compound; space group; theory; mean nearest-neighbour distance of Ge [Å]; mean nearest-neighbour distance of Sn [Å]
SnGeZrF8; Cm; rev-vdW-DF2; 1.885; 2.235